BaRuN3 (Cmcm, orthorhombic); r2SCAN meta-GGA; abs. cross section per particle volume (small sphere in water, 400–700 nm) 24 μm²/μm³; abs. cross section per particle volume (small sphere in water, 700–1350 nm) 4.7 μm²/μm³
Ba2Pt4Ga3Ge (P-4m2, tetragonal); r2SCAN meta-GGA; ⟨V_Bader⟩(Ba) 23.7 Å^3; ⟨V_Bader⟩(Pt) 25.1 Å^3; ⟨V_Bader⟩(Ga) 14.9 Å^3; ⟨V_Bader⟩(Ge) 17.1 Å^3
Cs2BaCdI6 (Fm-3m, cubic); r2SCAN+rVV10 shifted to the HSE06 gap; lowest photon energy with direct absorption coefficient α_dir ≥ 10 μm⁻¹ 4.09 eV; absorption coefficient at 589 nm from direct transitions 0.00 per μm; ideal solar cell efficiency for a 0.5 μm thick absorber with direct absorption only 0.2 %
MgRhF6 (C2/m, monoclinic); r2SCAN+rVV10; T_CW -14 K
C3H9N3O3 (P-1, triclinic); r2SCAN+rVV10; bulk modulus B 16 GPa
Rb2IF7 (C2/c, monoclinic); r2SCAN shifted to the HSE06 gap; n (λ = 589 nm, E at 19° to c) 1.64; index of refraction along b at a wavelength of 589 nm 1.67; n(589 nm) at 59° from the a axis 1.68
VRh (Cmmm, orthorhombic); r2SCAN meta-GGA; position of the reflectivity dip 520 nm; R at the reflectance dip 60 %
Rb3Ac2PaS6 (C2/m, monoclinic); r2SCAN+rVV10; modulus of the Pa atomic spin moment with SO coupling 1.05 Bohr magnetons